Within r²SCAN, tetragonal Y2Pd3GaAl4 (P-4m2, #115) is found to have a N(E_F) of 0.55 per eV per atom.

CsTlAgTe2 (C2/m) was studied in r2SCAN+rVV10, where its N(E_F) equals 0.15 per eV per atom.